r2SCAN+U gives Ce3O4Te in P4/mmm an average volume per atom of 18.4 Å³/atom.